{"formula": "Rb2GeS3", "sg": "C2/m", "case": "(010) face", "xc": "r²SCAN", "surface energy [J/m²]": 0.17}
{"formula": "Al2SiTe", "sg": "I-42d", "xc": "AMSET without the carriers' screening of phonons (r2SCAN's bands fitted to HSE06's, with spin-orbit coupling)", "mobility of holes at 600 K by AMSET [cm²/(V s)]": 63, "peak power factor with holes at 600 K by AMSET [μW/(cm K²)]": 32.4, "Seebeck coefficient with 10¹⁹ holes per cm³ at 600 K by AMSET [μV/K]": 387, "peak figure of merit with holes at 600 K for an assumed lattice": 0.88, "mobility of holes at 600 K by AMSET along the second-best axis [cm²/(V s)]": 67, "rate at which polar phonons scatter holes in the pure crystal at 600 K [per ps]": 44.2}